Simulation summary

formula, symmetry, case, functional, remark, result, experiment
perovskite YMnO3, -, "(100) surface, 5.6 Å film", PBEsol, -, electron affinity (EA) 4.02 eV, -
FeB-type TiSi, Pnma, "In substituting for Si, 1 in 16", r2SCAN, -, DOS within ~0.4 eV of EF 0.411 states/eV per atom, -
monoclinic TiTaSi4, #11, -, LDA, -, unit cell dimension a 6.992 Å; b-axis length 3.557 Å; c lattice constant 7.019 Å; ρ 6.704 g/cc; mean nearest-neighbour (NN) spacing 2.485 Å; conventional unit-cell parameter β 104.5 °, -
trigonal ordered CdSe0.5Te0.5, #156, "neutral Se_Te, 36-atom cell, from the pure elements", PBE, -, formation enthalpy -0.38 eV, -
tetragonal MgHfN2, #122, "(110) surface, 8.6 Å film", r2SCAN, -, E_vac − E_VBM 4.07 eV, -
rhombohedral ScGaZnO4, #160, "Cd_Sc, 1 in 4", PBEsol, -, ΔE_sub 7.91 eV, -
PtZnSn2, P-3m1, "(11-20) surface, 8.8 Å film", PBE, -, mean nearest-neighbour (NN) spacing 2.678 Å; geometric slab thickness excluding atomic radii 6.867 Å; separation of the closest pair of atoms 2.618 Å, -
tetragonal BaO2, #139, "(001) surface, 6.9 Å film", PBEsol, -, electron affinity (EA) 2.12 eV, -
wurtzite MgO, #186, "(11-20) surface, 8.3 Å film", vdW-DF-C09, -, electron affinity (EA) 2.28 eV, MgO (Fm-3m): electron affinity 0.85 eV
orthorhombic ordered Ge0.5Si0.5O2, #31, "(100) surface, 4.2 Å film", PBE, -, electron affinity (EA) 6.88 eV, -
trigonal K2O, #147, -, SevenNet-0 (machine-learned potential), -, second-order elastic constant C44 5.82 GPa, -
tetragonal HfTaC2, #123, "(110) surface, 11.3 Å film", PBE, doubtful: it includes the strain energy of another functional's geometry, surface energy 1.54 J m-2, -
monoclinic Na3LiScNbN4, #6, -, PBEsol, -, mean nearest-neighbour (NN) distance of lithium for a coordination number of 7 2.512 Å; mean nearest-neighbour (NN) distance of sodium for a coordination number of 7 2.822 Å, -
trigonal Ga3PAs2, #156, "(11-20) surface, 3.9 Å film", PBE, -, surface energy 0.47 J m-2, -
rutile GeO2, -, "neutral Va_Ge, 24-atom cell", PBE, -, mean radial displacement of the defect's first coordination shell (positive outward) 0.084 Å; maximum host-atom displacement 0.106 Å, -
rock-salt NaH, -, -, PBEsol, -, calculated energy band gap 3.60 eV, -